rev-vdW-DF2 run on monoclinic ordered Hf₀.₇₅Zr₀.₂₅S₂ [Cm] finished: energy of mixing from ZrS2 and HfS2 in the P63mc structure = 0.579 meV/atom